We ran HSE06 hybrid DFT on B on Se's site in BaB2Se4 in Cccm (site 8l at 0.25 0.89 0) and found that its trap level E_t − E_v (+/0) is 1.80 eV and its trap depth E_c − E_t (+/0) is 0.74 eV.

We ran r2SCAN with HSE06 band edges on Au in an interstitial position in hexagonal La2O3 in P-3m1 (under the most favorable growth conditions for the defect) (remark: further charges may be stable) and found that its defect formation enthalpy with the Fermi energy at midgap is 4.65 eV.

When a (110) slab of Al2CuIr in Cmme (Al2CuIr-terminated, with Al2CuIr beneath) is calculated with r2SCAN meta-GGA, the mean of the two principal surface stresses (tension positive) is 3.5 N/m.

When a dilute Sn solute in YCu2 in Imma is calculated with r2SCAN meta-GGA (remark: it replaces Cu), the solution energy at the solubility limit is 0.80 eV and the misfit volume ΔV is 12.0 Å³ per solute atom.

We ran r2SCAN meta-GGA on the (0001) surface of B6O in R-3m (ending in 3 B over 3 B, from the bulk band edges) and found that its ionization energy is 7.41 eV.

We ran r2SCAN meta-GGA on a (100) slab of PuOF in P4/nmm (PuOF-terminated, with PuOF beneath) and found that its surface energy σ is 0.93 J/m2.

When a Be substitutional on Al in alpha-AlLi3F6 (under the most favorable growth conditions for the defect) is calculated with r2SCAN with HSE06 band edges (remark: further charges may be stable), the energy of formation for net charge 0 with the electron chemical potential at the VBM is 0.81 eV and the energy of formation for net charge -1 with the electron chemical potential at the VBM is 4.79 eV.

When cation-ordered wurtzite WZn3N4 is calculated with r2SCAN meta-GGA, the shortest W–N bond length is 1.86 Å and the shortest Zn–N bond length is 2.02 Å.

When a Si substitutional on Sb in double perovskite YSr2SbO6 is calculated with r2SCAN with HSE06 band edges (remark: further charges may be stable), the number of unpaired electrons in the 0 charge state is 1 and the number of unpaired electrons in the -1 charge state is 0.00.

When a Li-on-Hg antisite defect in HgLiCsTe2 in I-4m2 is calculated with HSE06 hybrid DFT, the trap level E_t − E_v (+/-) is 0.15 eV and the trap depth E_c − E_t (+/-) is 1.35 eV.

We ran r2SCAN+rVV10 on a (110) slab of half-Heusler RhThSb (RhThSb-terminated, with RhThSb beneath) and found that its outward relaxation of surface Th atoms relative to the slab center is -0.05 Å, its outward relaxation of surface Rh atoms relative to the slab center is -0.28 Å and its outward relaxation of surface Sb atoms relative to the slab center is 0.10 Å.

When a (110) slab of Rh5Sr8 in Pm-3m (Sr4Rh3-terminated, with Sr4Rh2 beneath) is calculated with r2SCAN meta-GGA, the E_vac − E_F is 2.82 eV.

We ran r2SCAN meta-GGA on the (110) surface of CuGaSnS4 in I-4 (ending in half a plane of GaS2 over CuSnS2, from the bulk band edges) and found that its electron affinity χ is 4.82 eV.

When the (110) surface of Ho2Cu2In in P4/mbm (ending in Ho over 2 In) is calculated with r2SCAN meta-GGA, the E_vac − E_F is 3.62 eV.

We ran r2SCAN meta-GGA on a (100) slab of ZrLa2S5 in Pnma (ZrS-terminated, with 2 S beneath, from the bulk band edges) and found that its electron affinity χ is 4.12 eV.

We ran r2SCAN with HSE06 band edges on a Mg substitutional on Al in monoclinic AlGaO3 (remark: further charges may be stable) and found that its 0–0 transition energy for electron capture starting from charge state 0 is 3.84 eV, its relaxation energy E_rel (electron capture, initial charge 0) is 1.23 eV, its mean phonon energy E_ph for capture of an electron by the 0 charge state is 63 meV, its lower bound on the Huang–Rhys factor S for electron capture in charge state 0 is 19.4, its classical NMP barrier (e⁻ capture, initial charge state 0) is 1.39 eV and its luminescence band maximum for radiative capture of an electron by the defect with charge 0 is 2.61 eV.